TaSbAs (C2/m), (10-1) surface
functional: r2SCAN meta-GGA
γ_surf: 0.64 J m⁻²

tetragonal CrPbO4 (310) (I41/amd, tetragonal), non-spin-polarized
functional: r2SCAN+rVV10
γ_surf: 0.38 J m⁻²

antiperovskite CuMn3N (210) (Pm-3m, cubic)
functional: r2SCAN meta-GGA
γ_surf: 1.81 J m⁻²

PtGa (P213), (110) surface
functional: r2SCAN meta-GGA
γ_surf: 1.31 J m⁻²

orthorhombic ordered Mg0.75Hg0.25O (210) (Pmn21, orthorhombic)
functional: r2SCAN meta-GGA
γ_surf: 1.16 J m⁻²

monoclinic MnV3C2 (111) (Pc, monoclinic)
functional: r2SCAN meta-GGA
γ_surf: 2.72 J m⁻²

tetragonal Co8Cu9Se16 (101) (I-42m, tetragonal)
functional: r2SCAN meta-GGA
γ_surf: 0.52 J m⁻²

hexagonal AuSrP (10-11) (P63/mmc, hexagonal)
functional: r2SCAN meta-GGA
γ_surf: 0.81 J m⁻²